Calculated properties

crystal, space group, case, theory, remark, magnetization M [μ_B/atom], observed
YMn₆Sn₆, "P6/mmm, #191", "+2.4% uniaxial strain along [0001], other dimensions held", SCAN, -, 1.45, -
La₂CoO₄, "I4/mmm, #139", "+2% biaxial strain in the (001) plane, other dimensions held", GGA-PBEsol, -, 0.25, -
K₂Na₃NiO₄, "Pmn2₁, #31", -, r²SCAN, -, 0.00, -
VSnSe₄, -, sheet, WC, -, 0.14, -
TiVO4, I-4m2, -2% biaxial strain in the (110) plane, GGA-PBEsol, -, 0.15, -
FeRhPtAl, Pmmm, -, LAK, -, 1.01, -
Mn₆InZnN₂, "P4/mmm, #123", -, LDA, doubtful, 0.60, -
KFeCl₄, "P2₁/c, #14", spins alternating (010) planes, GGA-PBEsol, -, 0.00, -
MgCoTi₂O₆, "R3, #146", +3.6% uniaxial strain along [1-100], RPBE, -, 0.30, -
NaCoGeO₄, "P6₂22, #180", -, r²SCAN, -, 0.19, -
La₂CoAlO₆, "P4/mmm, #123", +2% biaxial strain in the (100) plane, AM05, "doubtful: the k-mesh, or the interpolation on it, may be too coarse", 0.06, -
V₂S₂SeTe, "P3m1, #156", -, LDA, -, 0.00, -
full-Heusler FeCo₂In, -, at 3 GPa, r²SCAN, -, 1.36, -
Li4SbVO6, C2/c, -, r²SCAN, -, 0.17, -
RbMnAlF₆, "Imma, #74", -, PBE+U, -, 0.00, -
NiAs-type CrSb, "P6₃/mmc, #194", -, RPBE, -, 1.42, -
WVSe4, -, "sheet, on the lattice of WMoSe4", GGA-PBE, -, 0.13, -
Sr₂FeB₂O₆, "P2₁/c, #14", -, r²SCAN, -, 0.36, -
Eu₂FeAlF₉, "P2₁, #4", -, PBE+U, -, 0.77, -
Hg₂Co₂OF₆, "I4₁/amd, #141", -, r²SCAN, -, 0.00, -
PbNi₂O₃, "Cmmm, #65", -, LDA, -, 0.00, -
Ga₃V₃As₈, "P6̄, #174", -, r²SCAN+rVV10, -, 0.07, -
L12 Pt3Fe, Pm-3m, -, GGA-PBEsol, not the ground state, 1.09, "Pt3Fe (disordered fcc, Fm-3m): saturation moment per atom 1 μB (disordered by cold working, low temperature)"
MnAs₂O₆, "P3̄1m, #162", -, GGA-PBEsol, -, 0.56, -
CdSnCu2O4, C2, -, r²SCAN+D3(BJ), -, 0.12, -
Ta₂V₃C₅, "P6̄m2, #187", on the lattice of Ta2Nb3C5, vdW-DF-cx, -, 0.26, -
B2 MnNi, -, -, r²SCAN, -, 2.38, -
MnAu₂, "I4/mmm, #139", at 15 GPa, LDA, -, 1.29, "MnAu2 (tetragonal, I4/mmm) at ambient pressure: saturation moment per atom 1.16 μB (in a saturating field, field-induced ferromagnetic state, extrapolated to infinite field and 0 K, magnetization)"
MnFeNiO4, Imma, +1.6% uniaxial strain along [100], GGA-PBEsol, -, 0.14, -
Ni₂PCl, "P3m1, #156", -, revTPSS, -, 0.17, -
Mn₃GaN, "Pm3̄m, #221", -, GGA-PBEsol, -, 0.56, -
HoAs, "Fm3̄m, #225", "+3% biaxial strain in the (110) plane, other dimensions held", GGA-PBEsol, "not the ground state; doubtful: the cells may be in different spin or electronic states, so their differences needn't come from the stated change", 1.92, -